amorphous InGaO_x (In/Ga = 1/5), Ga atom (bonded to 4 O; 3.36 Å from the defect) at an O vacancy holding one H (charge +1; as H on metal; the missing O was bonded to 3 Ga; nearest metals Ga at 1.9 Å, Ga at 2.1 Å, Ga at 2.3 Å, In at 3.0 Å and Ga at 3.4 Å) by r2SCAN meta-GGA (remark: not checked against measurements; a learned potential made the glass; without the cell's charged background, about 0.2 eV higher per unit of positive charge; with the core hole its sign may differ) → Ga 1s binding energy shift in the initial-state approximation, relative to the Ga mean in the pristine film 0.54 eV, initial-state chemical shift of the Ga 1s XPS binding energy from the same atom's defect-free value -0.05 eV
amorphous InGaZnO4 (cooled at 3 K/ps), Ga atom (bonded to 4 O; to 5 O without the defect; 1.77 Å from the defect) at an O vacancy (charge 0; the missing O was bonded to 1 In, 1 Ga and 2 Zn; nearest metals In at 1.5 Å, Ga at 1.8 Å, Zn at 2.2 Å, Zn at 2.7 Å and Ga at 3.5 Å) by r2SCAN meta-GGA (remark: not checked against measurements; a learned potential made the glass; includes a lasting rearrangement of the glass; with the core hole its sign may differ) → Ga 1s binding energy shift in the initial-state approximation, relative to the Ga mean in the pristine film 0.25 eV, initial-state chemical shift of the Ga 1s XPS binding energy from the same atom's defect-free value 0.37 eV
non-crystalline Ga$_{2}$O$_{3}$, Ga atom (with a share of the trapped electrons; neighbours O at 1.90, 1.93, 2.08 and 2.19 Å; nearest metal Ga at 2.42 Å; 1.79 Å from the defect) at an O vacancy (charge 0; the missing O was bonded to 3 Ga; nearest metals Ga at 1.3 Å, Ga at 1.8 Å, Ga at 1.9 Å, Ga at 3.2 Å and Ga at 3.4 Å) by r2SCAN meta-GGA (remark: not checked against measurements; a learned potential made the glass; includes a lasting rearrangement of the glass; with the core hole its sign may differ) → Ga 1s binding energy shift in the initial-state approximation, relative to the Ga mean in the pristine film 0.27 eV, initial-state chemical shift of the Ga 1s XPS binding energy from the same atom's defect-free value 0.08 eV
amorphous indium gallium zinc oxide with an atomic ratio of In:Ga:Zn = 2:1:1, Ga atom (neighbours O at 1.85, 1.87, 1.89 and 2.08 Å; H at 1.76 Å; nearest metal In at 3.12 Å; 1.76 Å from the defect) at interstitial H (charge -1; as H on metal; nearest metals Ga at 1.8 Å, In at 2.1 Å, Zn at 2.6 Å, Zn at 2.7 Å and In at 3.0 Å) by r2SCAN meta-GGA (remark: not checked against measurements; a learned potential made the glass; usually not the lowest form at this charge; without the cell's charged background, about 0.2 eV higher per unit of positive charge; with the core hole its sign may differ) → Ga 1s binding energy shift in the initial-state approximation, relative to the Ga mean in the pristine film -0.06 eV, initial-state chemical shift of the Ga 1s XPS binding energy from the same atom's defect-free value -0.13 eV
amorphous indium gallium zinc oxide with an atomic ratio of In:Ga:Zn = 1:2:1, Ga atom (bonded to 4 O; 2.95 Å from the defect) at an O vacancy holding two H (charge 0; as two H on metals; the missing O was bonded to 1 In, 2 Ga and 1 Zn; nearest metals Zn at 1.9 Å, Ga at 2.0 Å, In at 2.2 Å, Ga at 3.0 Å and Ga at 3.2 Å) by r2SCAN meta-GGA (remark: not checked against measurements; a learned potential made the glass; includes a lasting rearrangement of the glass; with the core hole its sign may differ) → Ga 1s binding energy shift in the initial-state approximation, relative to the Ga mean in the pristine film -0.09 eV, initial-state chemical shift of the Ga 1s XPS binding energy from the same atom's defect-free value 0.11 eV
amorphous indium gallium zinc oxide with an atomic ratio of In:Ga:Zn = 1:3:6, Ga atom (bonded to 5 O; 3.94 Å from the defect) at interstitial H (charge -1; as a hydroxyl; nearest metals Zn at 2.4 Å, Zn at 2.4 Å, Zn at 2.6 Å, Zn at 2.7 Å and In at 2.7 Å) by r2SCAN meta-GGA (remark: not checked against measurements; a learned potential made the glass; it may ionize in a larger cell; metals trap two of the electrons, and in HSE06 such forms are almost never as stable as charge +1; without the cell's charged background, about 0.2 eV higher per unit of positive charge; with the core hole its sign may differ) → Ga 1s binding energy shift in the initial-state approximation, relative to the Ga mean in the pristine film 0.70 eV, initial-state chemical shift of the Ga 1s XPS binding energy from the same atom's defect-free value 0.19 eV
amorphous indium gallium zinc oxide with an atomic ratio of In:Ga:Zn = 2:2:1, Ga atom (bonded to 4 O; 3.01 Å from the defect) at interstitial H (charge -1; as H on metal; nearest metals In at 1.9 Å, In at 2.0 Å, Ga at 2.8 Å, Ga at 3.0 Å and In at 3.3 Å) by r2SCAN meta-GGA (remark: not checked against measurements; a learned potential made the glass; usually not the lowest form at this charge; without the cell's charged background, about 0.2 eV higher per unit of positive charge; with the core hole its sign may differ) → Ga 1s binding energy shift in the initial-state approximation, relative to the Ga mean in the pristine film 0.03 eV, initial-state chemical shift of the Ga 1s XPS binding energy from the same atom's defect-free value -0.01 eV
amorphous In-Ga oxide (In:Ga = 1:2), Ga atom (bonded to 4 O; 3.27 Å from the defect) at interstitial H (charge -1; as H on metal; nearest metals Ga at 1.5 Å, Ga at 2.1 Å, In at 2.8 Å, Ga at 2.8 Å and In at 2.9 Å) by r2SCAN meta-GGA (remark: not checked against measurements; a learned potential made the glass; usually not the lowest form at this charge; without the cell's charged background, about 0.2 eV higher per unit of positive charge; with the core hole its sign may differ) → Ga 1s binding energy shift in the initial-state approximation, relative to the Ga mean in the pristine film 0.22 eV, initial-state chemical shift of the Ga 1s XPS binding energy from the same atom's defect-free value 0.11 eV
amorphous Ga-Zn oxide (Ga:Zn = 1:1), Ga atom (bonded to 4 O; 3.13 Å from the defect) at interstitial H (charge -1; as H on metal; nearest metals Zn at 1.6 Å, Zn at 1.9 Å, Ga at 2.2 Å, Ga at 3.0 Å and Ga at 3.1 Å) by r2SCAN meta-GGA (remark: not checked against measurements; a learned potential made the glass; usually not the lowest form at this charge; without the cell's charged background, about 0.2 eV higher per unit of positive charge; with the core hole its sign may differ) → Ga 1s binding energy shift in the initial-state approximation, relative to the Ga mean in the pristine film 0.20 eV, initial-state chemical shift of the Ga 1s XPS binding energy from the same atom's defect-free value 0.02 eV
amorphous In-Ga oxide (In:Ga = 3:1), Ga atom (bonded to 4 O; 3.98 Å from the defect) at an O vacancy holding one H (charge -1; as H on metal; the missing O was bonded to 2 In and 1 Ga; nearest metals In at 2.0 Å, In at 2.0 Å, In at 3.4 Å, In at 3.4 Å and In at 3.5 Å) by r2SCAN meta-GGA (remark: not checked against measurements; a learned potential made the glass; metals trap two of the electrons, and in HSE06 such forms are almost never as stable as charge +1; without the cell's charged background, about 0.2 eV higher per unit of positive charge; with the core hole its sign may differ) → Ga 1s binding energy shift in the initial-state approximation, relative to the Ga mean in the pristine film -0.05 eV, initial-state chemical shift of the Ga 1s XPS binding energy from the same atom's defect-free value -0.08 eV
amorphous indium gallium zinc oxide with an atomic ratio of In:Ga:Zn = 1:3:2, Ga atom (neighbours O at 1.81, 1.81, 1.85 and 1.94 Å; nearest metal Ga at 2.99 Å; 1.97 Å from the defect) at an O vacancy (charge +2; the missing O was bonded to 2 In and 1 Ga; nearest metals Ga at 2.0 Å, Ga at 2.4 Å, In at 2.4 Å, In at 3.0 Å and Ga at 3.0 Å) by r2SCAN meta-GGA (remark: not checked against measurements; a learned potential made the glass; includes a lasting rearrangement of the glass; without the cell's charged background, about 0.2 eV higher per unit of positive charge; with the core hole its sign may differ) → Ga 1s binding energy shift in the initial-state approximation, relative to the Ga mean in the pristine film 0.66 eV, initial-state chemical shift of the Ga 1s XPS binding energy from the same atom's defect-free value 0.45 eV
amorphous indium gallium zinc oxide with an atomic ratio of In:Ga:Zn = 4:2:3, Ga atom (bonded to 4 O; to 5 O without the defect; 2.05 Å from the defect) at an O vacancy (charge +2; the missing O was bonded to 2 In, 1 Ga and 1 Zn; nearest metals Ga at 2.0 Å, In at 2.1 Å, In at 2.5 Å, Zn at 2.6 Å and Zn at 3.2 Å) by r2SCAN meta-GGA (remark: not checked against measurements; a learned potential made the glass; without the cell's charged background, about 0.2 eV higher per unit of positive charge; with the core hole its sign may differ) → Ga 1s binding energy shift in the initial-state approximation, relative to the Ga mean in the pristine film -0.22 eV, initial-state chemical shift of the Ga 1s XPS binding energy from the same atom's defect-free value -0.06 eV